First-principles data

formula; system; functional; remark; G(TS2) − G(separated reactants) for H transfer at 25 °C [kJ mol⁻¹]
acidic hydrolysis of [PH(O)2-F]⁻ at the P-F bond by H3O⁺(aq); 3 further explicit waters, etchant at 1 mol/L, associative path; LC-ωPBE-D3(BJ)/SMD//B3LYP-D4; "this method missed its lab check; in ωB97M-V/SMD it lies below a neighboring minimum, so is no barrier from that side; probably too high, as the hydronium must stay beside the bond"; 73.1